Simulation summary

DFT (r2SCAN) predicts that VO (Cmcm) has a computed band gap of 1.8 eV.

DFT (r2SCAN) predicts that half-Heusler MgPtSb has a density of 9.09 g/cm³, an energy above competing phases of -101 meV/atom, a cohesive energy of 4.10 eV/atom and a states at Fermi level of 0.40 per eV per atom.

hybrid DFT (HSE06) gives Li$_5$AlS$_4$ (lithium aluminum sulfide) (Pm) a computed least direct gap of 3.82 eV, a density of 1.88 g/cm³ and an energy above competing phases of 45 meV/atom.

DFT (r2SCAN) gives ReCoSi (rhenium cobalt silicide) (Imma) a formation energy of -0.3 eV/atom.

DFT (r2SCAN) gives Eu2ZnSb2 (Pmmn) a formation energy of -1.0 eV/atom.

DFT (r2SCAN) gives YNi$_{12}$ intermetallic (I4/mmm) a volume of 12 Å³/atom.

DFT (r2SCAN) predicts that Gd3TlC (Pm-3m) has a largest atomic moment of 7.00 μB, a magnetisation of 0.00 T, a size of the spin polarisation at Fermi level of 0.0 % and a lead of parallel spins over the best other order of -16 meV per magnetic atom.

r2SCAN+U gives AgCrO2(SO4) (P21/m) a density of 3.96 g/cm³ and an energy above competing phases of 89 meV/atom.

DFT (r2SCAN) gives VCoOsBe (F-43m) a net magnetic moment of 0.0 μB/atom.

r2SCAN+rVV10 predicts that PtIn$_2$Br$_6$ (platinum indium bromide) (Fm-3m) has a computed band gap of 0.8 eV.

DFT (r2SCAN) gives Sr3P4 (Fdd2) a net magnetic moment of 0.0 μB/atom.

r2SCAN+U gives Sr7Fe2O10 (R-3m) a density of 4.89 g/cm³ and an energy above competing phases of 89 meV/atom.